Computed values

Within DFT-LDA, MgCd3Te2Se2 in Cmm2 is found to have a hole effective mass m_h* harmonically averaged over directions of 0.204 m0 and a mixing energy relative to MgCd₃Te₄ and MgCd₃Se₄ in the P4̄3m structure of 13.89 meV per atom. triclinic AlGa₄NP₄ in P1 was studied in DFT (PBEsol), where its hole effective mass m_h* harmonically averaged over directions equals 0.290 m0 and its mixing energy relative to Al₅NP₄ and Ga₅NP₄ in the I4̄ structure equals -6.594 meV per atom. Within GLLB-SC, monoclinic Sc₄Se₃Te₃ in C2/m is found to have a hole effective mass m_h* harmonically averaged over directions of 0.373 m0. monoclinic RuSbS in P2₁ was studied in r2SCAN meta-GGA, where its hole effective mass m_h* harmonically averaged over directions equals 0.672 m0. tetragonal Cs₂NbSeCl₅ in I4mm was studied in DFT-LDA, where its hole effective mass m_h* harmonically averaged over directions equals 1.779 m0. orthorhombic MgZn₄O₅ in Immm was studied in DFT (PBEsol) (remark: doubtful), where its hole effective mass m_h* harmonically averaged over directions equals 1.015 m0. Within r2SCAN meta-GGA, triclinic Sc₂SbAsO₈ in P1̄ is found to have a hole effective mass m_h* harmonically averaged over directions of 1.996 m0, a median ħω of optical transitions of 8.980 eV and a mixing energy relative to ScSbO₄ and ScAsO₄ in the P21/c structure of 7.712 meV per atom. Within r2SCAN meta-GGA, orthorhombic FeOsIn₆ in Pmn2₁ is found to have a hole effective mass m_h* harmonically averaged over directions of 0.923 m0, a median ħω of optical transitions of 2.581 eV and a mixing energy relative to OsIn₃ and FeIn₃ in the P42/mnm structure of 1.913 meV per atom.